{"formula": "an O dangling bond (backed by three Hf) near the interface of amorphous HfO2 on monolayer MoS2", "case": "2.0 Å into the amorphous HfO2 from interface 1", "xc": "HISS", "remark": "one site in one model; shallow levels aren't counted; the carrier is trapped on other atoms nearby", "ground-state charge for an electron chemical potential at the VBM of monolayer MoS2 [e]": 0.00, "stable charge state with the Fermi level at the conduction band minimum of monolayer MoS2 [e]": -1}
{"formula": "S vacancy near the interface of an amorphous SiO2 layer on a MoS2 monolayer", "case": "1.5 Å into the monolayer MoS2 from interface 1", "xc": "r²SCAN+rVV10", "remark": "one site in one model; shallow levels aren't counted; includes a wider rearrangement of the stack; a broken-symmetry spin state", "ground-state charge for an electron chemical potential at the VBM of monolayer MoS2 [e]": 0.00, "stable charge state with the Fermi level at the conduction band minimum of monolayer MoS2 [e]": -1}
{"formula": "Al2=O• dangling bond near the a-Al2O3/1L MoS2 interface", "case": "1.8 Å into the amorphous Al2O3 from interface 1", "xc": "HISS", "remark": "one site in one model; shallow levels aren't counted", "ground-state charge for an electron chemical potential at the VBM of monolayer MoS2 [e]": 0.00, "stable charge state with the Fermi level at the conduction band minimum of monolayer MoS2 [e]": -1}